Simulation summary

| Compound | Space group | Theory | Formation energy per atom [eV/atom] |
|---|---|---|---|
| strontium zinc oxide | R-3m, no. 166 | MACE-MPA-0+D3(BJ) (machine-learned potential) | -2.1 |
| Mg₃Y₃ZnSi₂ | P-62m, no. 189 | PBEsol | -0.5 |